First-principles data

We ran RPBE on r2SCAN geometries on Ag substituting for Ru in amorphous Ru<sub>80</sub>P<sub>20</sub> (site-averaged) (remark: not checked against measurements; a learned potential made the glass) and found that its substitution energy with bulk Ag and bulk Ru as reference states is 1.21 eV. We ran PBE0-D3(BJ)//ωB97X-D3(BJ) on dissociative electron ionisation of an isolated SeOBr<sub>2</sub> molecule into SeOBr⁺, atomic bromine and 2 outgoing electrons (remark: not checked against measurements) and found that its E<sub>th</sub> (thermochemical, 0 K) is 11.16 eV. When substitutional S at a site 2.1 Å below the Mo(110) surface is calculated with RPBE on rescaled rev-vdW-DF2 geometries (remark: the same calculation in rev-vdW-DF2 missed its lab check on pure metals), the substitutional formation energy E<sub>f</sub> (μ_S from gaseous H<sub>2</sub>S minus H<sub>2</sub>, μ_Mo from bulk solid Mo) is 1.80 eV and the energy of the impurity at this site relative to the same kind of site 4.4 Å deep (negative means more stable here) is 0.15 eV. We ran HSE06 on r2SCAN geometries on an O atom (bonded to 2 In and 1 Ga; 3.82 Å from the defect) at an O vacancy holding two H (charge +2; as one H on metal and a hydroxyl; the missing O was bonded to 1 In, 1 Ga and 1 Zn; nearest metals Zn at 1.9 Å, In at 2.1 Å, Ga at 2.7 Å, Zn at 3.4 Å and Zn at 3.4 Å) in low-density a-InGaZnO<sub>4</sub> (ρ = 5.53 g/cm³) (remark: such values missed their lab check; a learned potential made the glass) and found that its ¹⁷O C_Q is 3.93 MHz. We ran HSE06+rVV10 on r2SCAN+rVV10 geometries on one Mo atom on free-standing pristine monolayer h-BN, at 4% biaxial tension (remark: not checked against measurements; assumes that the spin changes freely) and found that its energy barrier for passing through the monolayer from the landing site is 4.77 eV. When a potassium substitutional on carbon (K<sub>C</sub>) in 3C-SiC (space group F-43m) (q = +3, defect density 1×10²⁰ cm⁻³, without phonon-carrier scattering) is calculated with r2SCAN + T-matrix and Boltzmann transport (remark: this method missed its lab check on dopants that give free carriers; the defect's scattering is probably a little low; may not be converged in the phonon mesh), the lattice thermal conductivity at 300 K with defect scattering from force-constant changes only is 212 W/mK. When an N vacancy in a stack of orthorhombic Hf0.5Zr0.5O2 between TiN(111) electrodes (electrode site coordinated to 6 Ti, 1.2 Å in from interface 1, density per area 6.3×10¹³ cm⁻²) is calculated with HSE06 hybrid DFT (remark: one site in one model; the oxide holds a little charge at the Fermi level; run without spin; only its sign was checked against measurements), the change in n-type Schottky barrier height, ΔSBH_n (positive with rising EWF) is 0.01 eV. We ran r2SCAN meta-GGA on Zr<sub>5</sub>AgSb<sub>3</sub> (space group P6<sub>3</sub>/mcm) (relaxed using the r2SCAN functional) and found that its average carrier speed at the Fermi level is 3.85 ×10⁵ m/s. We ran HSE06 on r2SCAN geometries on an O atom (bonded to 3 In and 1 Ga at 1.84 to 2.30 Å) in amorphous indium gallium oxide with an atomic In:Ga ratio of 1:1 (quenched structure 1, no defects) (remark: such values missed their lab check; a learned potential made the glass) and found that its ¹⁷O C_Q is -3.02 MHz. We ran optB88-vdW//r2SCAN+rVV10 on the reaction B2H6 → B2H5* + H* on adsorbate-free Si<sub>0.5</sub>Ge<sub>0.5</sub>(100) with p(2×2) dimer buckling (surface cell area 1.22 nm²) (remark: r2SCAN+rVV10 missed its lab check on barriers; a lower path may exist; one random arrangement of the alloy; other bonds change too) and found that its activation energy from the adsorbed state is 0.23 eV and its transition-state energy referenced to the reactants at infinite separation is -0.17 eV. We ran r2SCAN-D4//ωB97X-D3(BJ) on the gas-phase dissociative electron attachment e⁻ + TaHF4 → TaHF3⁻ + F (remark: not checked against measurements) and found that its E<sub>th</sub> (thermochemical, 0 K) is 5.16 eV. When the thermal ALD cycle WBr5 → purge → SiH3CH3 → purge for WSi2 on Si-terminated WSi2(112) of the tetragonal phase (doses: 10 Pa for 2 s then 100 Pa for 10 s, with 5 s purges) is calculated with a mean-field microkinetic model on rev-vdW-DF2 (worse than guessing on published processes) (remark: this model missed its lab check; growth from the precursor alone may be false; some by-products' volatility is assumed; saturation is unsure, as dense layers rebuild the surface; no growth of WSi2, with solid C favoured; that may be false, as this functional puts deposition too far uphill), the net Si GPC at 200 °C is 0.00 atoms/nm² and the net W GPC at 200 °C is 0.00 atoms/nm².